rock-salt lanthanum monophosphide (space group Fm-3m, no. 225) was studied in WC, where its calculated band gap equals 0.00 eV.

ZnGa2S4 (space group Aem2) was studied in PBE0, where its calculated band gap equals 3.89 eV.